First-principles data

## quartz (SiO2) [P3_221], germanium–sulfur defect pair (GeSi–SO), charge +1, spin 1/2, about C1 symmetry, nucleus: O with 1 Si at 1.63 Å and 1 Ge at 1.72 Å, 3.0 Å from the atom with the most spin
HSE06 results
PAW-sphere p spin population of the atom: 0.020 electrons